First-principles data

BaGdO2 [#166], interstitial argon (Ar_i)
functional: r2SCAN
Ar-induced change in net cell magnetic moment (one atom added): 1.29 μB